DFT results

Formula & Space group & Theory & K0 [GPa] \\
\hline
Pd₆Au₅As & Immm & r2SCAN meta-GGA & 157 \\